First-principles data

* Sr2CoVO6 in P4/mmm, pressure: 4 GPa: LDA (remark: doubtful) net magnetic moment μ 0.18 Bohr magnetons per atom
* LaCeO3 in P3m1: PBEsol+D3(BJ) net magnetic moment μ 0.20 Bohr magnetons per atom